Formula, Symmetry, Case, Method, Remark, Result
Ti in place of one Si atom 4.2 Å below the Ru/Si-terminated CsCl-type RuSi(110) surface, -, -, RPBE on rescaled rev-vdW-DF2 geometries, the same calculation in rev-vdW-DF2 missed its lab check on pure metals, substitution energy of Ti for Si relative to bulk Ti and bulk Si -0.86 eV
diamond cubic Si, Fd-3m, "Ge on Si's site next to interstitial Fe, charge +1, spin 3/2, about Cs symmetry, nucleus: Si with 4 Si at 2.36 to 2.43 Å and 1 Fe at 2.68 Å, 2.68 Å from the atom with the most spin", HSE06 hybrid DFT, the isotropic part lacks core polarization, isotropic ²⁹Si hyperfine parameter A_iso -5.71 MHz; anisotropic HF interaction constant b for ²⁹Si (defined by A∥ = a + 2b) -1.27 MHz